Computed values

Task: estimate the PBEsol on r²SCAN+rVV10 geometries result for an unsupported (112) nanosheet comprising 6 cationic layers of t-ZrO2 (P42/nmc) (indexed on a 3.6 × 3.6 × 5.2 Å cell, bare, held to its symmetry) (remark: not checked against measurements).
Answer: E(parent bulk) − E(monoclinic P21/c bulk) 78.7 meV per cation

Q: What does LDA on r²SCAN+rVV10 geometries give for an isolated slab with 5 metal-atom layers built from bulk ferroelectric Pca21 HfO2 in the (111) orientation (polar axis c, with 2 H2O taken up on each face per 45 Å² cell) (remark: not checked against measurements)?
A: The E(parent bulk) − E(monoclinic P21/c bulk) is 48.6 meV per cation.

Q: What does r²SCAN on r²SCAN+rVV10 geometries give for an isolated slab with 3 metal-atom layers built from bulk ferroelectric Pca21 Hf0.5Zr0.5O2 in the (001) orientation (polar axis c, Hf and Zr in alternate planes, 1×2 cell, with 1 × (O²⁻ added on the positive face and O²⁻ taken off on the negative face) per 53 Å² cell, faces named by its polarization as cut) (remark: not checked against measurements)?
A: The E(parent bulk) − E(monoclinic P21/c bulk) is 55.3 meV per cation.